Task: estimate the HSE result for an interfacial Ge dangling bond (Si₂Ge back-bonds) at SiO2 on unstrained Si0.25Ge0.75(001) (1.4 Å into the Si0.25Ge0.75 from interface 1, total charge +1, reaction: Ge-H + H in a bond of the channel → bare Ge + H2) (remark: one path at one site in one model; this method missed its lab check).
Answer: transition state (TS) energy with the zero set at the non-interacting neutral dangling bond, gas-phase H2 and Si0.25Ge0.75 valence-band-edge hole 1.08 eV and ΔE of the final state (reference: dangling bond alone at q = 0, free H2, one hole at the Si0.25Ge0.75 VBM) 0.19 eV